First-principles data

DFT-PBEsol run on t-zirconium(IV) oxide, [110] axis strained uniaxially by +2.4% finished: ⟨ε⊥⟩ = -0.436 %